Calculations on the reaction Hf(NMe2)4 → C8H23HfN4* + H* (by C-H scission; Hf(NMe2)4 = tetrakis(dimethylamido)hafnium) at a full inhibitor layer of aniline (bound by aniline → C6H6N* + ½ H2; 2.6 per nm²) on bare Mo(110) surface (1.54 nm² surface unit cell) with r²SCAN+rVV10 yield a Bader net atomic charge of the reacting Mo at the saddle point of 0.17 e, a Bader net atomic charge of the reacting C at the saddle point of 0.60 e and a Bader net atomic charge of the reacting H at the saddle point of -0.36 e.